With HSEsol, we obtain for Li4Mn2Br7Cl in Imm2 (middle pair) (remark: doubtful: it includes the strain energy of another functional's geometry) a pair binding energy (negative = bound) of -0.012 eV.
Calculations on triclinic Pt3BSi8P6 in P1, triclinic (middle pair) with r2SCAN+rVV10 yield a pair binding energy (negative = bound) of 0.302 eV.